Computed values

Within DFT-r2SCAN, crystalline V3Ir on amorphous ZrO2 with 2 O/nm² between them (remark: a learned potential made the glass; this method failed its lab check) is found to have an effective work function (EWF) of 3.927 eV.
Within DFT-r2SCAN, crystalline Ag3Ti on amorphous ZrO2 with 4.5 O/nm² between them (remark: a learned potential made the glass; this method failed its lab check) is found to have an effective work function (EWF) of 4.136 eV.
Within DFT-r2SCAN, largely disordered NiPb on amorphous Al2O3 with 2 O/nm² between them (remark: a learned potential made the glass; this method failed its lab check) is found to have an effective work function (EWF) of 4.369 eV.
Within DFT-r2SCAN, the interface between largely disordered Ba3W and a-HfO2, interfacial oxygen 4.5 nm⁻² (remark: a learned potential made the glass; this method failed its lab check) is found to have an effective work function (EWF) of 3.383 eV.
Within DFT-r2SCAN, the interface between Cd3Hf and a-HfO2 (remark: a learned potential made the glass; this method failed a lab check: effective work function on HfO₂) is found to have an effective work function (EWF) of 3.607 eV.
the interface between NiPb and a-ZrO2 was studied in DFT-r2SCAN (remark: a learned potential made the glass; this method failed a lab check: effective work function on HfO₂), where its effective work function (EWF) equals 4.201 eV.
the interface between largely disordered NiZr and a-Al2O3 was studied in DFT-r2SCAN (remark: a learned potential made the glass; this method failed its lab check), where its effective work function (EWF) equals 3.647 eV.
the interface between crystalline CuMo and a-HfSiO4, interfacial oxygen 2 nm⁻² was studied in DFT-r2SCAN (remark: a learned potential made the glass; this method failed its lab check), where its effective work function (EWF) equals 4.658 eV.